Calculated properties

formula & space group & case & functional & result \\
\hline
P$_{4}$N$_{6}$O(010) slab & Pnnm & film thickness 10.3 Å & r²SCAN+D3(BJ)-ATM & surface energy 1.30 J/m2 \\
PbGe3SSe3 & Cm & - & HSE06 & theoretical band gap 0.49 eV \\